{"compound": "Ga3Al3P2As4", "space_group": "Pmm2, orthorhombic", "method": "r2SCAN meta-GGA", "lattice parameter a [Å]": 3.962, "cell length b [Å]": 11.89, "c-axis length [Å]": 5.599}
{"compound": "Mg2Zn3STe4", "space_group": "R3m", "system": "(11-20) surface, 6.4 Å film", "method": "DFT-LDA", "γ_surf [J/m²]": 0.5}
{"compound": "Cd5Hg3Se6Te2", "space_group": "P1, triclinic", "system": "neutral vacancy on the Hg sublattice (next to 4 Se), 32-atom cell", "method": "AM05", "calculated largest energy gap near the Fermi level [eV]": 0.279, "calculated highest occupied to lowest unoccupied eigenvalue gap [eV]": 0.000}
{"compound": "Li2AlGaSe4", "space_group": "C2, monoclinic", "method": "DFT (PBEsol)", "remark": "doubtful: it relaxed to a cell whose proportions differ from the given one's by over 8%", "cell volume per atom [Å³/atom]": 23}
{"compound": "Y8IrZn2", "space_group": "P-1, triclinic", "system": "neutral native Ir interstitial, 33-atom cell", "method": "BEEF-vdW", "near-Fermi-level density of states (DOS, window half-width ≈ 0.4 eV) [states/eV per atom]": 0.911}
{"compound": "CaYNi2As2", "space_group": "P-3m1, trigonal", "method": "PET-OMat-S (machine-learned potential)", "bulk elastic modulus [GPa]": 86}
{"compound": "NbRh2Zn", "space_group": "I4/mmm, tetragonal", "system": "(100) slab, 8.1 Å film", "method": "optB88-vdW", "calculated energy band gap [eV]": 0.0}
{"compound": "AgIn2", "space_group": "Fm-3m, cubic", "method": "r²SCAN+SOC", "remark": "doubtful", "near-Fermi-level density of states (DOS, window half-width ≈ 0.4 eV) [states/eV per atom]": 0.330}
{"compound": "Ir2Bi2TeS", "space_group": "P21", "method": "HSE06 hybrid DFT", "calculated energy band gap [eV]": 0.7}
{"compound": "Hf2SSe3", "space_group": "Pmn2_1, orthorhombic", "system": "2D sheet, 2 layers", "method": "HSE06+D3", "remark": "doubtful", "electron affinity [eV]": 4.9}
{"compound": "Y2Ni4SnGe3", "space_group": "P-4m2, tetragonal", "system": "neutral native Ge interstitial, 30-atom cell", "method": "HISS", "near-Fermi-level density of states (DOS, window half-width ≈ 0.4 eV) [states/eV per atom]": 0.334}
{"compound": "SrVNiAs2", "space_group": "I-4m2, tetragonal", "system": "neutral vacancy on the Ni sublattice, 25-atom cell", "method": "r2SCAN meta-GGA", "near-Fermi-level density of states (DOS, window half-width ≈ 0.4 eV) [states/eV per atom]": 0.466, "spin polarization P close to the Fermi level [%]": 48.42, "net spin magnetic moment per cell [μ_B]": 5.147, "maximum spin magnetic moment on a single atom [μ_B]": 1.538}